DFT results

compound	symmetry	functional	result
NbTiB₄	P6/mmm, No. 191	DFT-r2SCAN	resistivity at 300 K 5.9 μΩ cm
Mg2AlTi9N12	R3m	DFT-r2SCAN	bulk modulus 255 GPa